| crystal | system | theory | remark | result |
|---|---|---|---|---|
| amorphous multicomponent oxide with In, Ga and Zn cations in a mole ratio of 3:1:1 | O atom (bonded to 3 In and 1 Zn at 1.98 to 2.46 Å), undefected host, quenched structure no. 3 | DFT-r2SCAN | such values missed their lab check; a learned potential made the glass | quadrupole coupling C_Q of ¹⁷O 2.75 MHz; field-gradient asymmetry η 0.82 |
| an isolated pair of neutral Sc and Au atoms | lowest electronic state found, spin-unrestricted | scalar-relativistic Hartree-Fock | unlike r2SCAN's | net number of unpaired spins (0.3 Å apart) 0.00; net number of unpaired spins (0.45 Å apart) 4 |
| amorphous multicomponent oxide with In, Ga and Zn cations in a mole ratio of 4:2:3 | O atom (bonded to 3 In and 1 Ga; 2.89 Å from the defect) at an O vacancy (charge 0; the missing O was bonded to 2 In, 1 Ga and 1 Zn; nearest metals In at 1.7 Å, Zn at 1.9 Å, In at 2.5 Å, Ga at 2.6 Å and Zn at 3.5 Å) | HSE06 on r2SCAN geometries | such values missed their lab check; a learned potential made the glass; it may ionize in a larger cell; the sign means little, as η is near 1 | quadrupole coupling C_Q of ¹⁷O 3.13 MHz |
| SiGe:P (F-43m, N_P = 7.3×10²⁰ cm⁻³, 3.12% of Si sites) | ordered alloy supercell, periodic charge-neutral doping, pristine r2SCAN lattice constants | DFT-r2SCAN | not checked against measurements | mean linear lattice strain if the cell were freed -0.068 %; linear lattice strain per dopant density -0.92 Å³; calculated change in the band gap from the dopants' lattice strain alone -0.003 eV |
| 2H-WSe2 (P63/mmc) substitutionally doped with tantalum to 6.7×10²⁰ cm⁻³ (4.17% of the tungsten sites) | layered bulk, neutral dopants in a periodic supercell, undoped r2SCAN+rVV10 lattice parameters, without SOC | LAK on r2SCAN+rVV10 geometries | not checked against measurements | shift of the valence band edge on doping (aligned at the host's cores) 0.077 eV; spectral weight kept by the valence band edge 96 %; share of the valence band edge on Ta 3.5 %; shift of the conduction band edge on doping (aligned at the host's cores) 0.036 eV; spectral weight kept by the conduction band edge 98 %; share of the conduction band edge on Ta 0.5 % |
| bare Mo(110) versus dried amorphous SiO2, with strained, exposed Si and 1.4 free OH per nm² | initial uptake of MoCl5 after the inhibitor aniline (100 Pa; a layer with a one-molecule gap in each cell wherever it stays), precursor gas at 10 Pa | transition-state theory on rev-vdW-DF2//r2SCAN+rVV10 (no better than guessing on published processes) | this method missed its lab check on sticking probabilities; first steps on ideal surfaces, not a film's selectivity; one patch of a glass that a learned potential made; the limits are for a further step that takes 1 s or no time; the slab has a lower form; this approach missed its lab check on selectivity; uptake on Mo(110) may be too high; uptake on dried SiO2 is rough | lower limit of log10 of the uptake rate on Mo(110) over that on dried SiO2 (550 °C) 0.0; upper limit of log10 of the uptake rate on Mo(110) over that on dried SiO2 (550 °C) 1.6 |
| protonation of adsorbed acac by CH3OH* to form Hacac* and CH3O* on Mo(111) | Hacac: acetylacetone (enol), acac: acetylacetonate | optB88-vdW//rev-vdW-DF2 | the same calculation in rev-vdW-DF2 missed its lab check; the saddle has no imaginary mode on a rigid slab | activation barrier from the separately adsorbed reactants 0.05 eV |
| Ge | nearest-neighbor C_Ge–Sn_Ge pair, at the measured lattice, charge 0, atom: Ge with 1 C at 2.08 Å and 3 Ge at 2.48 to 2.50 Å, 2.1 Å from the defect | r2SCAN ΔSCF | such values missed their lab check; one k-point can split like atoms by about 0.3 eV | core-level Ge 2p binding-energy shift (relative to the perfect crystal) 0.34 eV; initial-state part of the Ge 2p shift (relative to the perfect crystal) 0.26 eV; final-state (screening) part of the Ge 2p shift (relative to the perfect crystal) 0.08 eV |
| amorphous InGaZnO4 | In atom (with a share of the trapped electrons; neighbours O at 2.12, 2.18, 2.26 and 2.31 Å; nearest metal In at 2.84 Å; 2.08 Å from the defect) at an O vacancy (charge 0; the missing O was bonded to 2 In, 1 Ga and 1 Zn; nearest metals In at 2.0 Å, In at 2.1 Å, Ga at 2.4 Å, Zn at 2.4 Å and In at 3.2 Å) | LAK ΔSCF on r2SCAN geometries | not checked against measurements; a learned potential made the glass | core-level In 3d binding-energy shift (relative to its element's mean in the defect-free film) -0.41 eV |
| two-atom system of uncharged Mo and Os in free space | spin-polarized (unrestricted), lowest state found | scalar-relativistic r2SCAN | - | expectation value of S² (1.4 Å apart) 2.01; expectation value of S² (1.5 Å apart) 2.01; expectation value of S² (1.6 Å apart) 2.01; expectation value of S² (1.8 Å apart) 2.09; expectation value of S² (2 Å apart) 2.77 |
| GaEt3 adsorbed on bare Co(0001) | molecular adsorption, coverage 1.19 nm⁻² | vdW-DF2 | the same calculation in r2SCAN+rVV10 missed its lab check; at best metastable, as a reacted form is lower in r2SCAN+rVV10 | adsorption energy (negative if bound) -0.73 eV |
| two-atom system of uncharged H and Y in free space | state: lowest found, energy reference: free atoms | scalar-relativistic CCSD(T) | not checked against measurements | interaction energy (0.05 Å apart) 7493.1 eV; interaction energy (0.07 Å apart) 4695.5 eV; interaction energy (0.1 Å apart) 2756.8 eV; interaction energy (0.125 Å apart) 1919.8 eV; interaction energy (0.15 Å apart) 1395.8 eV; interaction energy (0.2 Å apart) 808.0 eV |